{"compound": "interstitial H in amorphous InGaZnO4 (cooled at 270 K/ps)", "system": "168-atom sample no. 7", "method": "HSE06 (relaxed in HSE06)", "remark": "a learned potential made the glass; the activation energy is too high, to judge by measurements", "percolation threshold energy for long-range hopping above the most stable site, charge state +1 [eV]": 1.39}